Calculated properties

At the HSE06-D3(BJ)//r2SCAN+rVV10 level, the reaction HfCl4 → HfCl3* + Cl* at a full inhibitor layer of 1-hexyne (bound by BuCCH + OH* → C6H9* + H2O; 5.0 per nm²), less one molecule per cell, on amorphous HfO2 surface with an OH density of 6.7 nm⁻² (supercell area of 1.19 nm²) (remark: not checked against measurements; one patch of a glass that a learned potential made) shows a ΔE_r for forming the adsorbed products from the non-interacting reactants of -1.69 eV.